{"compound": "vacancy on the O sublattice at the 180° ferroelectric domain wall on (010) in polar orthorhombic (Pca2₁) ZrO2", "system": "tetragonal order reversed and polar layers in registry across the DW (local Pbca structure), defect charge +2, site (0.25, 0.75, 0.25) of the nonpolar reference cell, O site coordination 3, 1 defect/54 Å² of DW, DW propagation by O displacement across the cation plane", "method": "r2SCAN+rVV10", "remark": "not checked against measurements; uncorrected for its images' field, which can attract the wall", "E_a for the wall step through the defect, easier direction [eV]": 0.881, "harder-direction activation barrier for a domain-wall step across the defect [eV]": 0.985, "maximum cumulative energy rise as the domain wall passes the defect, easier direction [eV]": 1.058, "ΔE_barrier for the DW to pass the defect, overall, harder direction [eV]": 1.058}
{"compound": "H replacing O in the Ru(0001) / a-SiO2 / Ru(0001) stack with 1.1 O atoms per nm² in excess", "system": "in the a-SiO2 dielectric, 10.3 Å from the terminating plane of the electrode at interface 1, first shell of 2 Si, density per area 10.5×10¹³ cm⁻²", "method": "HSE06", "remark": "one site in one model; a lone defect's would differ; run without spin; not checked against measurements", "E_f at the electrode's E_F (H2 and O2 molecule references) [eV]": 6.60}
{"compound": "germanium (space group Fd-3m) substitutionally doped with aluminum to 8.1×10²⁰ atoms/cm³ (1.85 atomic percent)", "system": "neutral dopants on a regular lattice, r2SCAN cell of the dopant-free crystal, SOC off, L valley used for the CBM", "method": "TASK on r2SCAN geometries", "remark": "not checked against measurements", "E_V − E_F (undoped host with the same number of holes in jellium) [eV]": 0.400}
{"compound": "CuAu-I ordered As2GaIn", "space_group": "P-4m2, No. 115", "system": "indium–arsenic divacancy (V_In–V_As), chemically ordered alloy, most stable configuration at every charge state", "method": "HSE06", "remark": "it may have changed its form; not checked against measurements", "thermodynamic transition level ε(+1/0) relative to the valence band maximum under +2% biaxial strain in the (001) plane [eV]": 0.136}
{"compound": "gas-phase oxidative addition CoCp(CO) + CH3CH2I → Co(C2H5)CpI(CO)", "method": "ωB97M-V//ωB97X-D3(BJ)", "remark": "this method missed its lab check on transition metals' reaction enthalpies", "enthalpy of reaction at 298 K [kJ mol⁻¹]": -71.6, "ΔG_rxn (100 °C, 1 bar) [kJ mol⁻¹]": 3.0, "ΔG_rxn (200 °C, 1 bar) [kJ mol⁻¹]": 23.2, "ΔG_rxn (300 °C, 1 bar) [kJ mol⁻¹]": 43.2, "ΔG_rxn (400 °C, 1 bar) [kJ mol⁻¹]": 63.1}
{"compound": "polar o-ZrO2 with 6.25% of the cations replaced by Ce", "system": "cell and ions relaxed to zero stress, single Zr30Ce2O64 SQS cell, single-domain state, 1 along the long axis, 3 along P measured from the fluorite phase", "method": "r2SCAN+rVV10", "remark": "not checked against measurements", "piezoelectric modulus d33 [pm/V]": -3.1, "piezoelectric modulus d31 [pm/V]": -2.3, "piezoelectric modulus d32 [pm/V]": -3.2, "piezoelectric modulus d15 [pm/V]": -2.6, "piezoelectric modulus d24 [pm/V]": 8.6, "film piezoelectric modulus d33,f under substrate clamping, along c [pm/V]": -4.87}
{"compound": "interstitial O at the asymmetric 52.2° grain boundary (3 -4 0)/(2 -11 10) (Σ75) in bcc W", "system": "site ranked 38 of 117 from the most stable by a learned potential, 0.66 solute atoms per nm²", "method": "PBEsol + Landauer transport", "remark": "the same calculation in r2SCAN missed its lab check on pure metals' clean boundaries", "solute-induced increase in specific grain boundary resistance [fΩ m²]": 0.080, "area-specific resistance [fΩ m²]": 1.55, "mean electron reflectivity seen from the (3 -4 0) grain [%]": 57.8, "mean electron reflectivity seen from the (2 -11 10) grain [%]": 58.4, "Landauer conductance per unit area [×10¹⁵ S/m²]": 0.3739}
{"compound": "missing O atom with 2 H atoms added, near the boundary of amorphous SiO2 on amorphous InGaZnO4", "system": "3.3 Å from interface 1 on the amorphous InGaZnO4 side", "method": "HISS", "remark": "one site in one model; includes a wider rearrangement of the stack; a lower structure may be missing; not checked against measurements", "E_B (positive = exothermic binding) from 2 atomic H, same charge +2 on both sides of the reaction [eV]": 4.86}
{"compound": "boron-doped zinc blende GaN, 4.17 at.% on the cation sublattice", "system": "σ = 0, single SQS configuration, Ga46B2N48", "method": "r2SCAN+rVV10", "remark": "not checked against measurements", "relative energy (wurtzite phase = 0) [meV per formula unit]": 10.8}
{"compound": "polar dissociation of an isolated ZrH2Cl molecule to ZrH2⁺ and Cl⁻ by electron impact", "method": "ωB97M-V//ωB97X-D3(BJ)", "remark": "not checked against measurements; a structure keeps a stray imaginary mode", "thermodynamic energy threshold E_thr at 0 K [eV]": 8.64}
{"compound": "bare TiN(100)", "system": "reaction Ru(EtCp)(dmpd) → Ru(EtCp)* + dmpd* (Ru(EtCp)(dmpd) = (2,4-dimethylpentadienyl)(ethylcyclopentadienyl)ruthenium) at a full inhibitor layer of acetylacetone (enol) (bound by Hacac → C5H7O2* + ½ H2; 3.4 per nm²), less one molecule per cell,, 1.78 nm² cell, gas at 10 Pa", "method": "transition-state theory on rev-vdW-DF2//r2SCAN+rVV10", "remark": "not checked against measurements; from a constrained structure, not a true saddle; with estimated vibrations", "log10 of the reactive sticking probability at 250 °C": -52.9}
{"compound": "TiSi2 (titanium disilicide)", "space_group": "Fddd, No. 70", "system": "random vacancies on the Si sublattice, c = 11.9/100 per lattice site, or 18% relative to Si sites only", "method": "PBEsol", "remark": "the lattice partly rebuilt itself on relaxing; a cell changed shape, which a film might not allow; not fully relaxed", "atomic RMSD from ideal lattice sites [angstrom]": 0.64, "largest principal strain against the perfect crystal at equal volume (in any cell, uncertain by up to 2 points) [%]": 6.9}
{"compound": "interstitial oxygen in an a-HfO2 stack contacted on both sides by TaN(001) electrodes", "system": "interface #2, 1.9 Å from the electrode's outermost atomic layer, 8.0×10¹³/cm²", "method": "r²SCAN", "remark": "one site in one model; includes a wider rearrangement of the stack; not checked against measurements", "formation energy with E_F at the electrode Fermi level, relative to O2 molecules [eV]": -4.21}
{"compound": "amorphous In-Ga mixed oxide with a molar In-to-Ga ratio of 2:1", "system": "Ga atom (neighbours O at 1.81, 1.83, 1.85 and 1.88 Å; nearest metal In at 3.20 Å; 3.94 Å from the defect) at an O vacancy (charge +2; the missing O was bonded to 3 In and 1 Ga; nearest metals Ga at 2.1 Å, In at 2.4 Å, In at 2.6 Å, Ga at 3.2 Å and In at 3.3 Å)", "method": "LAK on r2SCAN geometries", "remark": "such values missed their lab check; a learned potential made the glass", "⁷¹Ga QCC (C_Q) [MHz]": -11.2, "EFG asymmetry parameter η": 0.52}
{"compound": "isomerization of adsorbed cyclo[SiSiSi] to adsorbed open-chain SiSiSi on the (10-15) surface of ruthenium", "method": "RPBE//rev-vdW-DF2", "remark": "not checked against measurements; an adsorbate's atoms are at most weakly bonded to each other", "surface reaction energy ΔE, each adsorbate in its own cell [eV]": -0.84}
{"compound": "bare p(2x2) Si(100) slab with buckled Si–Si dimers", "system": "band of the torsion of CH3 bonded to N (one mode per cell) at the reacting site after the step Hf(NEtMe)4 → Hf(NEtMe)3* + NEtMe*, supercell cross-section 1.2 nm²", "method": "r2SCAN+rVV10", "remark": "the product may have lower forms", "proportion of the band due to the named motion [%]": 73}
{"compound": "monolayer of SnS2 atop a polar Ga2S3 monolayer isostructural with α-In2Se3", "system": "1×1 on 1×1 supercell, polar layer strained to match, polarization pointing away from SnS2, which sits on the sixfold-coordinated side", "method": "r2SCAN+rVV10", "remark": "not checked against measurements", "ΔE_v (SnS2 edge minus polar-layer edge) [eV]": 0.154, "valence band edge E_v of SnS2 referenced to the vacuum level beneath the polar layer [eV]": -5.588, "conduction band edge difference (SnS2 minus polar layer) [eV]": -0.004, "vacuum-aligned CBM of SnS2 (vacuum reference below the polar layer) [eV]": -3.625}
{"compound": "CO2 adsorbed on the hydroxylated (0001) surface of α-Al2O3, with 15.3 bridging OH groups per nm²", "system": "non-dissociative adsorption, θ = 0.73 nm⁻²", "method": "HSE06-D3//r2SCAN+rVV10", "remark": "not checked against measurements", "adsorption energy E_ads (negative = exothermic) [eV]": -0.39}
{"compound": "(0001)-oriented β-Si3N4 with surface concentrations of 6.0 × 10¹⁴ NH2/cm² and 6.0 × 10¹⁴ NH/cm²", "system": "C atom (in C3H9HfO3; bonded to 3 H and O; one of 3 alike) of the adsorbed product of the step N-H* + Hf(OMe)4 → N-Hf(OMe)3* + MeOH, at a coverage of 0.67/nm²", "method": "r2SCAN ΔSCF on r2SCAN+rVV10 geometries", "remark": "its lab check passed, but had no case like this; the product may have lower forms", "binding energy E_b of the carbon 1s level with respect to the vacuum level of the surface without adsorbates (calibrated to one measured line) [eV]": 289.99}
{"compound": "adsorbate-free Nb(110)", "system": "etch step SF6(g) → 5 F (each on 3 Nb) + SF (on 3 Nb) (SF6 breaking its S-F bond), 1.23 nm^2 surface supercell", "method": "rev-vdW-DF2//r2SCAN+rVV10", "remark": "not checked against measurements", "intrinsic activation energy (relative to the adsorbed reactant) [eV]": -0.03, "transition-state energy relative to the separated reactants [eV]": -0.21, "energy barrier for the back reaction [eV]": 14.82, "overall barrier (largest rise from any state to a later one) [eV]": 0.00}
{"compound": "N2H4* + Br* → NH2NH* + HBr* on Mo(110) predosed to 5.3 Br per nm²", "system": "cell cross-section 1.12 nm^2", "method": "optB88-vdW//rev-vdW-DF2", "remark": "the same calculation in rev-vdW-DF2 missed its lab check on clean surfaces' barriers; the layer rearranges into a higher form than its reference, and a lower one may exist; a lower minimum lies just before the saddle", "activation energy E_a (reference: reactants adsorbed separately) [eV]": 1.78}
{"compound": "cubic boron phosphide", "system": "Cu in an interstitial position (Cu_i), q = +1, n_def = 1 × 10²⁰ cm⁻³, no scattering by free carriers", "method": "HSE06 (partly with r2SCAN force constants) + T-matrix and Boltzmann transport", "remark": "the same calculation in r2SCAN missed its lab check on dopants that give free carriers", "mean phonon-defect scattering rate at 1.5 THz (force-constant perturbation only) [ns⁻¹]": 0.031, "mean phonon-defect scattering rate at 2 THz (force-constant perturbation only) [ns⁻¹]": 0.10, "mean phonon-defect scattering rate at 3 THz (force-constant perturbation only) [ns⁻¹]": 0.56, "mean phonon-defect scattering rate at 4 THz (force-constant perturbation only) [ns⁻¹]": 2.0, "mean phonon-defect scattering rate at 6 THz (force-constant perturbation only) [ns⁻¹]": 16, "mean phonon-defect scattering rate at 8 THz (force-constant perturbation only) [ns⁻¹]": 45}
{"compound": "polar Pca2₁ ZrO2 with cation-site fractions of 3.12% Gd and 3.12% Nb", "system": "zero stress, one Zr30GdNbO64 SQS supercell, coherent switching, oxygen moving across the cation planes, Pbcm pathway", "method": "PBEsol", "remark": "not checked against measurements", "barrier height for polarization switching [meV per formula unit]": 131.8, "energy of the polarization-reversed state with respect to the starting state, for a fixed dopant arrangement [meV per formula unit]": 0.3, "P_sp (half the switching charge along c) [μC/cm2]": 66.3}
{"compound": "interstitial O2 molecule in amorphous In-Ga-Zn oxide (In:Ga:Zn = 5:1:6)", "method": "HSE06", "remark": "a learned potential made the glass; not checked against measurements, and a related check on crystals missed", "standard deviation over sites beside voids of the effective correlation energy U [eV]": 0.34}
{"compound": "ligand-exchange equilibrium [NbO(O2)(OH)(H2O)3] + H2O2 ⇌ [Nb(O2)2(OH)(H2O)3] + H2O in water", "system": "ligand, in any protonation state: peroxide", "method": "ωB97M-V/SMD//B3LYP-D4 with 12 explicit outer waters", "remark": "not checked against measurements, and ωB97M-V/SMD's mean absolute error on binding constants is 1.8 log units", "base-10 logarithm of the equilibrium constant at 25 °C": 5.2, "ΔG°_rxn(25 °C) [kJ mol⁻¹]": -29.4}
{"compound": "Cu(cyclo[CH2CH2CHCHCH2CHCHCH])(hfac) adsorbed on Cu(111)", "system": "hfac: hexafluoroacetylacetonate", "method": "rev-vdW-DF2", "remark": "this method missed its lab check; some starts fell apart, so it may be short-lived", "reaction energy of formation from solid copper and the gases CH4, H2O, HF and H2 [eV]": 17.56}
{"compound": "CoCp2 adsorbed on amorphous SiO2 with 4.1 Si-CH3 per nm²", "system": "non-dissociative adsorption, θ = 0.69 nm⁻²", "method": "RPBE-D3//r2SCAN+rVV10", "remark": "not checked against measurements; one small patch, and a learned potential made the glass", "adsorption energy E_ads (negative = exothermic) [eV]": -0.52}
{"compound": "bare (001) surface of monoclinic HfO2", "system": "surface Hf atom (bonded to 5 O, and to 2 O of the adsorbate; 1.1 Å below the adsorbate-free surface's top heavy atom) beside reacted acetic acid (split into C2H3O (on Hf and O) and OH (on Hf)), at a coverage of 0.95/nm²", "method": "r2SCAN ΔSCF on r2SCAN+rVV10 geometries", "remark": "its lab check passed, but had no case like this; the surface is metastable, as it has a lower form; its calibration, in a metal, may not carry over; other products may be lower; less sure for a transition metal in a compound", "binding energy E_b of the hafnium 4f7/2 level with respect to the vacuum level of the surface without adsorbates (calibrated to one measured line) [eV]": 22.26}
{"compound": "MoP (molybdenum phosphide)", "space_group": "P-6m2, No. 187", "system": "WC-type", "method": "r²SCAN", "unit-cell edge length a [angstrom]": 3.235, "unit cell dimension c [angstrom]": 3.182, "experiment": "a = 3.223, c = 3.191 Å (WC type)"}
{"compound": "wurtzite AlN with Mg on 12.5% of the cation sites and Hf on 12.5% of the cation sites", "system": "stress-free, one quasi-random Al36Mg6Hf6N48 cell", "method": "r²SCAN", "remark": "the same calculation in r2SCAN+rVV10 missed its lab check", "electromechanical coupling coefficient k_t² [%]": 17.3}
{"compound": "the aqueous conversion of [Cu(NCS)(H2O)5]⁺ (octahedral, doublet, ligand bound by 1 N) to [Cu(NCS)(H2O)4]⁺ (square pyramidal, doublet, ligand bound by 1 N)", "system": "balanced by liquid water; ligand, in any protonation state: thiocyanate", "method": "PBE0-D3(BJ)/SMD//B3LYP-D4 with no outer waters", "remark": "not checked against measurements", "standard Gibbs energy change at 25 °C [kJ mol⁻¹]": 1.1}
{"compound": "amorphous Si46N32C26H28 (SiCN:H, [H] = 21 at.%)", "system": "one Xe atom, most stable site in a single supercell, center 2.35 Å from the nearest unperturbed host atom, shortest guest–host distance d(Xe–H) = 2.47 Å, static", "method": "r2SCAN+rVV10", "remark": "the glass is a bond-switching model; bonds of the glass change; counted from a lower form of the glass", "guest harm. vib. freq. (highest, glass fixed) [cm⁻¹]": 90, "2nd highest harmonic eigenfrequency of the guest with the glass immobilised [cm⁻¹]": 50, "ω_harm of the guest (3rd highest mode, fixed host) [cm⁻¹]": 40}